Formula  Case  Theory  Remark  Shortest bond from adsorbate C to surface Al [Å]  C-H bond length within the adsorbate [Å]
CH3(ads) on (Al,Ir)-terminated IrAl(110) with preadsorbed Al (9.8 nm⁻²)  1.02 nm² cell  rev-vdW-DF2  the search may have missed a lower arrangement of the layer  1.97  1.10